Calculated properties

Within DFT (PBEsol), Al2AsSb [P3m1] is found to have a lowest Γ-point phonon frequency excluding acoustic modes (imaginary reported as negative) of 40.09 cm^-1.